Calculated properties

WC run on Pt6Cd3Ag (Pm) (remark: doubtful: it includes the strain energy of another functional's geometry) finished: ΔH_mix relative to Pt3Ag2 (R-3m) and Pt3Cd2 (R-3m) = -18.32 meV per atom